Task: estimate the HSE06 on r2SCAN+rVV10 geometries result for wurtzite AlN with Li on 12.5% of the cation sites and Si on 25% of the cation sites (stress-free, one quasi-random Al30Si12Li6N48 cell) (remark: this method missed its lab check).
Answer: calculated bandgap energy (counting any defect levels) 3.72 eV